According to HSE06, LaWN₂ (No. 123) (remark: doubtful: it includes the strain energy of another functional's geometry) has a formation energy of -1.0 eV/atom.
According to r2SCAN+rVV10, Mg2AuN (R3m) (remark: doubtful: it includes the strain energy of another functional's geometry) has a formation energy of -0.7 eV/atom.